Computed values

Calculations on a (100) slab of CuRu2O6 (space group P42/mnm) (thickness t = 4.5 Å) with hybrid DFT (HSE06) (remark: doubtful: it includes the strain energy of another functional's geometry) yield a specific surface energy of 0.93 J/m^2.

With HSE12s+SOC, we obtain for IrHfSb (space group P-42m) a DOS within ~0.4 eV of EF of 0.130 states/eV per atom.

With DFT (r2SCAN), we obtain for a neutral As-on-Mg antisite defect (As_Mg) in Pd3Mg2As2 (space group C2/m) (28-atom supercell, referenced to the pure elements) an energy of formation of 1.49 eV.

With DFT (PBEsol), we obtain for Ag5CuSn6 (space group R-3) (remark: doubtful: the cell and its end members may not have kept one structure) a ΔH_mix relative to SnCu (P63/mmc) and SnAg (P63/mmc) of 8.789 meV atom⁻¹.

Calculations on a neutral O vacancy (V_O) (site 1 of 2) in ZrPbSc2O6 (space group R3) (30-atom supercell, referenced to the pure elements) with DFT (PBEsol) yield an energy of formation of 5.96 eV.

Calculations on the (100) surface of CaBe2N2 (space group I4/mcm) (11.1 Å film) with hybrid DFT (HSE06) yield a calculated energy gap of 3.20 eV.

With DFT (LDA), we obtain for CoTiGe (space group Pnma) a DOS within ~0.4 eV of EF of 0.770 states/eV per atom.

Calculations on substitutional Pb on the Bi site (Pb_Bi) (next to 4 Se and 2 Te) in Bi3TeSe3 (space group P21/m) (1/12 substitution) with DFT (PBEsol) yield a ΔE_sub of -0.46 eV.

Calculations on a (101) slab of SnAg4 (space group I4/m) (thickness t = 10.6 Å) with DFT (PBEsol) yield a DOS within ~0.2 eV of EF of 0.286 states/eV per atom.

With DFT (PBEsol), we obtain for AuAgSrSiTe3Se (space group P1) (remark: doubtful: the cell and its end members may not have kept one structure) a ΔH_mix relative to SrAg2SiTe3Se (P1) and SrAu2SiTe3Se (P1) of -9.899 meV atom⁻¹.

With DFT (PBEsol), we obtain for SnAg3Mg4 (space group R-3m) a DOS within ~0.4 eV of EF of 0.280 states/eV per atom.

With hybrid DFT (HSE06), we obtain for substitutional Sb on the Cd site (Sb_Cd) in CdAg2SiSe4 (space group I-42m) (1/4 substitution) (remark: doubtful) a total spin moment per cell of 0.250 μ_B and a highest spin moment of any atom of 0.102 μ_B.

With r²SCAN+SOC, we obtain for Pb substituting for As in ScPd4As2 (space group P42/mnm) (1 in 8) a DOS within ~0.4 eV of EF of 0.547 states/eV per atom.

With optB88-vdW, we obtain for a neutral Sc-on-Ir antisite defect (Sc_Ir) in Ir3Sc3Ge2Si (space group P31m) (27-atom supercell, referenced to the pure elements) (remark: doubtful: it includes the strain energy of another functional's geometry) an energy of formation of 0.88 eV.

When PtB (hexagonal, P63/mmc) is measured, the density is 17.25 g/cm³ (theoretical density). Calculations on PtB (space group Fmmm) with DFT (r2SCAN) yield an a of 5.399 Å, a b lattice parameter of 5.400 Å, a unit-cell edge length c of 7.522 Å, a D_calc of 12.47 g/cm3, an average nearest-neighbor distance of 1.936 Å and an average distance d_avg from Pt to the 4 nearest atoms of 2.168 Å.

Calculations on SrPbTi6O14 (space group Pm) with DFT (LDA) (remark: doubtful: it includes the strain energy of another functional's geometry) yield a formation energy from the elements of -3.24 eV/atom.